When W2Rh9Ga (space group P4/mmm) is calculated with r²SCAN, the 4p-projected electron count per Ga site in the occupied bands is 2.1 and the barycentre of the filled part of the Ga 4p band referenced to the Fermi energy is -3.87 eV.

When GaCoSr2O5 (space group Cmc2_1, no. 36) is calculated with r2SCAN+U, the incompressibility is 106 GPa.

We ran r²SCAN on Ru3V2Si2 (space group R3m, no. 160) and found that its formation energy is -0.59 eV per atom.

We ran r2SCAN+U on GdCrIrO6 (space group P-31c) and found that its conduction-band effective mass is 1.10 m0.

We ran r2SCAN+U on Gd2CuPo2O6(SO4)2 (space group P-1) and found that its 5d-projected electron count per Gd site in the occupied bands is 1.1, its DOS-weighted average of E − E_VBM over occupied Gd 5d states is -3.56 eV, its 4f-projected electron count per Gd site in the occupied bands is 7.1, its DOS-weighted average of E − E_VBM over occupied Gd 4f states is -2.97 eV, its 3d-projected electron count per Cu site in the occupied bands is 9.2 and its DOS-weighted average of E − E_VBM over occupied Cu 3d states is -3.09 eV.

When LaCo6Zn6 (space group Immm) is calculated with r²SCAN, the μ_La is -0.14 μ_B.

When Y3Mg2Pt3In (space group Amm2) is calculated with r²SCAN, the incompressibility is 97 GPa.

When Cr4InAgSe8 (space group F-43m, no. 216) is calculated with r2SCAN with spin–orbit coupling, the silver orbital moment m_orb for S ∥ a is 0.004 μ_B and the chromium orbital moment m_orb for S ∥ a is -0.005 μ_B.

We ran r²SCAN on Ga4GeS7 (space group Pc) and found that its formation energy is -0.72 eV per atom.

We ran r²SCAN on Ba2Cu3Zn (space group Fmmm) and found that its average net Bader charge per Ba atom is 1.16 e, its average net Bader charge per Cu atom is -0.63 e and its average net Bader charge per Zn atom is -0.44 e.

When Pd3Rh2V3 (space group Immm, no. 71) is calculated with r²SCAN, the total magnetic moment per atom is 0.00 μB/atom.

We ran r²SCAN on Sn5Li13 (space group P-3m1, no. 164) and found that its N(EF) is 0.17 per eV per atom.